monoclinic nickel titanium oxide (NiTi2O5) in No. 15 by r2SCAN+U => rms vibrational amplitude of Ni in the a direction at 298 K 0.071 Å, b-axis RMS displacement of Ni at 298 K 0.060 Å, u_rms,∥c(Ni, 298 K) 0.067 Å, rms vibrational amplitude of Ti in the a direction at 298 K 0.061 Å, b-axis RMS displacement of Ti at 298 K 0.067 Å, u_rms,∥c(Ti, 298 K) 0.066 Å
orthorhombic barium lanthanum copper sulfide (BaLaCuS3) in No. 62 by r2SCAN+rVV10 => rms vibrational amplitude of Cu in the a direction at 298 K 0.103 Å, b-axis RMS displacement of Cu at 298 K 0.136 Å, u_rms,∥c(Cu, 298 K) 0.117 Å, rms vibrational amplitude of S in the a direction at 298 K 0.092 Å, b-axis RMS displacement of S at 298 K 0.088 Å, u_rms,∥c(S, 298 K) 0.098 Å